HSE predicts that fluorine replacing selenium (F_Se) in InSbSe (Pm) (1b (0.08, 0.5, 0.81)) has a (1+/1-) defect level above the top of the valence band of 0.98 eV and a (1+/1-) defect level below the bottom of the conduction band of 0.38 eV.